Within RPBE, cubic scandium trialuminide (Pm-3m, No. 221) (L12 structure, uniaxial-strain loading normal to (100) (transverse strains zero)) (remark: not checked against measurements; in r2SCAN an instability sets in before the peak) is found to have an ideal strength under uniaxial strain (first maximum of the true stress) of 16.3 GPa and an ε_eng at peak tensile stress of 30 %.